DFT results

r²SCAN+SOC run on Ta5 Ti1 W6 (Immm), (001) surface plane, 20.3 Å thick film finished: calculated band gap = 0.0 eV